{"compound": "gas-phase reaction TiH(OEt)3 → Ti(OEt)2 + EtOH", "method": "transition-state theory on ωB97M-V//PBE0-D3(BJ)", "remark": "not checked against measurements; the saddle lies below the separated products; unsure, as CCSD(T) disagrees; the program warned about an electronic state; the products need a change of spin", "decadic logarithm of k∞ in s⁻¹ at a temperature of 200 °C": -12.1, "decadic logarithm of k∞ in s⁻¹ at a temperature of 300 °C": -7.6, "decadic logarithm of k∞ in s⁻¹ at a temperature of 400 °C": -4.4}
{"compound": "gas-phase reaction TaF4(NEt2) → TaHF4 + EtN=CHMe", "method": "transition-state theory on ωB97M(2)//PBE0-D3(BJ)", "remark": "not checked against measurements; the saddle lies below the separated products", "decadic logarithm of k∞ in s⁻¹ at a temperature of 200 °C": -6.0, "decadic logarithm of k∞ in s⁻¹ at a temperature of 300 °C": -2.6, "decadic logarithm of k∞ in s⁻¹ at a temperature of 400 °C": -0.2}
{"compound": "gas-phase reaction ZnCl(NiPr2) → ZnHCl + iPrN=CMe2", "method": "transition-state theory on r2SCAN-D4//PBE0-D3(BJ)", "remark": "not checked against measurements", "decadic logarithm of k∞ in s⁻¹ at a temperature of 200 °C": -4.6, "decadic logarithm of k∞ in s⁻¹ at a temperature of 300 °C": -1.5, "decadic logarithm of k∞ in s⁻¹ at a temperature of 400 °C": 0.7}
{"compound": "gas-phase reaction Ge(vinyl)Cl3 → GeHCl3 + C2H2", "method": "transition-state theory on CCSD(T)//PBE0-D3(BJ)", "remark": "not checked against measurements", "decadic logarithm of k∞ in s⁻¹ at a temperature of 200 °C": -32.4, "decadic logarithm of k∞ in s⁻¹ at a temperature of 300 °C": -24.4, "decadic logarithm of k∞ in s⁻¹ at a temperature of 400 °C": -18.7}
{"compound": "the gas-phase reaction GeCl3(NEtMe) → GeCl3(NHMe) + C2H4", "method": "transition-state theory on CCSD(T)//PBE0-D3(BJ)", "remark": "not checked against measurements", "decadic logarithm of k∞ in s⁻¹ at a temperature of 200 °C": -20.0, "decadic logarithm of k∞ in s⁻¹ at a temperature of 300 °C": -14.2, "decadic logarithm of k∞ in s⁻¹ at a temperature of 400 °C": -10.0}
{"compound": "the gas-phase reaction Ge(iPr)4 → GeH(iPr)3 + propene", "method": "transition-state theory on CCSD(T)//PBE0-D3(BJ)", "remark": "not checked against measurements", "decadic logarithm of k∞ in s⁻¹ at a temperature of 200 °C": -28.5, "decadic logarithm of k∞ in s⁻¹ at a temperature of 300 °C": -21.0, "decadic logarithm of k∞ in s⁻¹ at a temperature of 400 °C": -15.7}
{"compound": "gas-phase reaction Ge(OMe)4 → GeH(OMe)3 + HCHO", "method": "transition-state theory on ωB97M-V//PBE0-D3(BJ)", "remark": "not checked against measurements", "decadic logarithm of k∞ in s⁻¹ at a temperature of 200 °C": -16.8, "decadic logarithm of k∞ in s⁻¹ at a temperature of 300 °C": -11.5, "decadic logarithm of k∞ in s⁻¹ at a temperature of 400 °C": -7.7}
{"compound": "gas-phase reaction In(OEt)3 → InH(OEt)2 + MeCHO", "method": "transition-state theory on r2SCAN-D4//PBE0-D3(BJ)", "remark": "not checked against measurements", "decadic logarithm of k∞ in s⁻¹ at a temperature of 200 °C": 0.5, "decadic logarithm of k∞ in s⁻¹ at a temperature of 300 °C": 2.8, "decadic logarithm of k∞ in s⁻¹ at a temperature of 400 °C": 4.4}
{"compound": "gas-phase reaction CoHI → Co + HI", "method": "transition-state theory on PBE0-D3(BJ)//ωB97M-V", "remark": "not checked against measurements; the saddle lies below the separated products; spin-orbit coupling is treated only roughly", "decadic logarithm of k∞ in s⁻¹ at a temperature of 200 °C": -8.7, "decadic logarithm of k∞ in s⁻¹ at a temperature of 300 °C": -4.6, "decadic logarithm of k∞ in s⁻¹ at a temperature of 400 °C": -1.8}
{"compound": "gas-phase reaction GeH3(OH) → GeH2 + H2O", "method": "transition-state theory on ωB97M-V//PBE0-D3(BJ)", "remark": "not checked against measurements", "decadic logarithm of k∞ in s⁻¹ at a temperature of 200 °C": -13.5, "decadic logarithm of k∞ in s⁻¹ at a temperature of 300 °C": -8.8, "decadic logarithm of k∞ in s⁻¹ at a temperature of 400 °C": -5.5}
{"compound": "gas-phase reaction CoHF → Co + HF", "method": "transition-state theory on CCSD(T)//PBE0-D3(BJ)", "remark": "not checked against measurements; a large T1 diagnostic; the program warned about an electronic state", "decadic logarithm of k∞ in s⁻¹ at a temperature of 200 °C": -12.6, "decadic logarithm of k∞ in s⁻¹ at a temperature of 300 °C": -8.0, "decadic logarithm of k∞ in s⁻¹ at a temperature of 400 °C": -4.8}
{"compound": "gas-phase reaction Si(OEt)4 → Si(OH)(OEt)3 + C2H4", "method": "transition-state theory on ωB97M(2)//PBE0-D3(BJ)", "remark": "not checked against measurements", "decadic logarithm of k∞ in s⁻¹ at a temperature of 200 °C": -15.0, "decadic logarithm of k∞ in s⁻¹ at a temperature of 300 °C": -9.8, "decadic logarithm of k∞ in s⁻¹ at a temperature of 400 °C": -6.2}
{"compound": "gas-phase reaction Hf(iBu)(NMe2)3 → HfH(NMe2)3 + Me2C=CH2", "method": "transition-state theory on PBE0-D3(BJ)", "remark": "not checked against measurements", "decadic logarithm of k∞ in s⁻¹ at a temperature of 200 °C": -1.6, "decadic logarithm of k∞ in s⁻¹ at a temperature of 300 °C": 1.0, "decadic logarithm of k∞ in s⁻¹ at a temperature of 400 °C": 2.8}
{"compound": "gas-phase reaction Hf(NEt2)(OMe)3 → Hf(NHEt)(OMe)3 + C2H4", "method": "transition-state theory on CCSD(T)//PBE0-D3(BJ)", "remark": "not checked against measurements", "decadic logarithm of k∞ in s⁻¹ at a temperature of 200 °C": -17.4, "decadic logarithm of k∞ in s⁻¹ at a temperature of 300 °C": -12.0, "decadic logarithm of k∞ in s⁻¹ at a temperature of 400 °C": -8.2}
{"compound": "the gas-phase reaction ZnMe(OEt) → ZnMe(OH) + C2H4", "method": "transition-state theory on ωB97M(2)//PBE0-D3(BJ)", "remark": "not checked against measurements", "decadic logarithm of k∞ in s⁻¹ at a temperature of 200 °C": -14.9, "decadic logarithm of k∞ in s⁻¹ at a temperature of 300 °C": -9.9, "decadic logarithm of k∞ in s⁻¹ at a temperature of 400 °C": -6.4}
{"compound": "gas-phase reaction SiH3(NsBu2) → SiH(NsBu2) + H2", "method": "transition-state theory on r2SCAN-D4//PBE0-D3(BJ)", "remark": "not checked against measurements", "decadic logarithm of k∞ in s⁻¹ at a temperature of 200 °C": -12.7, "decadic logarithm of k∞ in s⁻¹ at a temperature of 300 °C": -8.1, "decadic logarithm of k∞ in s⁻¹ at a temperature of 400 °C": -4.9}